Computed values

We ran MS1 on MnCoPtGa (F-43m) and found that its magnetic moment per atom is 1.26 μB per atom.
When the (100) surface of Hf2CrSi2 (P4/mbm) (16.0 Å film) is calculated with DFT-LDA, the magnetic moment per atom is 0.18 μB per atom.